DFT results

We ran PBE+D3 on low quartz (SiO2) and found that its calculated band gap E_g is 5.85 eV. As measured, it has a band gap of 9.0 eV (quartz, approximate).
When InAlPAs in Pmm2, No. 25 (-3% biaxial strain in the (001) plane) is calculated with GGA-PBEsol, the calculated smallest direct gap is 1.059 eV.